Computed values

r2SCAN predicts that Cl diffusion along the Σ17 (410)[001] symmetric tilt grain boundary in fcc Cu (remark: this method missed its lab check) has a segregation energy from its most stable site in bulk Cu (negative if bound) of -1.62 eV.